{"compound": "(11-20)-oriented IrRhCoCu surface", "space_group": "P3m1", "system": "6.6 Å film", "method": "DFT-PBEsol", "magnetic moment per atom [μ_B/atom]": 0.69}
{"compound": "VMo3", "space_group": "Fm-3m", "system": "Ti_V, 1 in 8", "method": "HISS", "N(E) within ~0.4 eV of E_F [states/eV per atom]": 0.401}
{"compound": "ZrCuIn", "space_group": "F-43m", "method": "DFT-PBEsol", "reflectivity at 589 nm [%]": 51.88, "RI at 589 nm": 4.080, "extinction coefficient κ (λ = 589 nm)": 2.847}
{"compound": "(110)-oriented Au6CuIn2 surface", "space_group": "P42/mnm", "system": "12.5 Å film", "method": "BEEF-vdW", "N(E) within ~0.2 eV of E_F [states/eV per atom]": 0.327}
{"compound": "Y6GaAs2Se3", "space_group": "C2/m", "system": "neutral Ga_i, 36-atom cell", "method": "HSE03", "N(E) within ~0.4 eV of E_F [states/eV per atom]": 0.289}
{"compound": "GaGe2Bi", "space_group": "I-42d", "system": "(110) surface, 6.4 Å film", "method": "HSEsol", "calculated energy gap [eV]": 0.00}
{"compound": "LaYCu2O2Te2", "space_group": "P4mm", "system": "Br_Te (site 1 of 2), 1 in 8", "method": "DFT-r2SCAN", "energy of substitution [eV]": 0.08}
{"compound": "(100)-oriented K2CuNbSe4 surface", "space_group": "Fddd", "system": "5.7 Å film", "method": "r2SCAN+D3(BJ)-ATM", "calculated energy gap [eV]": 0.63}
{"compound": "zinc thiogallate (ZnGa2S4)", "space_group": "P-42m", "method": "WC", "calculated widest band gap in the vicinity of the Fermi level [eV]": 1.971, "calculated E_LUMO − E_HOMO [eV]": 1.971}
{"compound": "W2Ir5Pt", "space_group": "Amm2", "system": "Rh_Ir (site 2 of 3), 1 in 20", "method": "DFT-PBEsol", "energy of substitution [eV]": -0.06}
{"compound": "CsMg2Zn2As3", "space_group": "P-4m2", "system": "neutral As vacancy (4-fold site), 32-atom cell", "method": "DFT-HSE06", "remark": "doubtful: a missing or small moment may come from starting with too little spin, or none", "calculated widest band gap in the vicinity of the Fermi level [eV]": 0.567, "calculated E_LUMO − E_HOMO [eV]": 0.000, "total magnetic moment per cell [Bohr magnetons]": 0.000, "largest atomic spin magnetic moment [Bohr magnetons]": 0.000}
{"compound": "Bi2Se3O10", "space_group": "C2/c", "system": "Br_Se (4-fold site), 1 in 6", "method": "DFT-r2SCAN", "total magnetic moment per cell [Bohr magnetons]": 1, "largest atomic spin magnetic moment [Bohr magnetons]": 0.099}